Simulation summary

crystal & symmetry & method & energy below which phonons contribute half of the electrical resistivity at 77 K [meV] \\
\hline
4H-Ag & P6₃/mmc, no. 194 & r2SCAN meta-GGA & 12 \\
FeB-type ZrGe & - & r2SCAN meta-GGA & 16 \\
Ti3CSe & Cmcm & r2SCAN meta-GGA & 18 \\
B33 ZrAl & - & r2SCAN meta-GGA & 15 \\
YAl₂Ge₂ & P3̄m1, no. 164 & r2SCAN meta-GGA & 13 \\
BaAu & Pnma, no. 62 & PBEsol + SOC & 6.7 \\
TiNb₃V₈ & P3m1, no. 156 & r2SCAN meta-GGA & 18 \\
Ti₆ON₂ & P3̄1m, no. 162 & r2SCAN meta-GGA & 26 \\
YNiGe & Pnma, no. 62 & r2SCAN meta-GGA & 14 \\
ScZr₃Sn₂C₂ & P3m1, no. 156 & PBEsol + SOC & 12 \\
La₄Ni₂Rh & Fdd2, no. 43 & r2SCAN meta-GGA & 6.7 \\
anti-NiAs-type RhB & - & r2SCAN meta-GGA & 17 \\